First-principles data

At the r2SCAN+U shifted to the HSE06 gap level, NpU2Ba3O9 [No. 12] shows a static refractive index n(0) of 2.09, a high-frequency relative permittivity of 4.35, an index of refraction at 589 nm of 2.19, an optical birefringence (λ → ∞) of 0.035, a birefringence (λ = 589 nm) of 0.100 and a direct optical absorption onset E_onset at 1 μm⁻¹ of 2.34 eV.